Calculations on monoclinic TiWSiGe3 (#8) with HSE (remark: doubtful: it includes the strain energy of another functional's geometry) yield a formation energy of -0.2 eV/atom.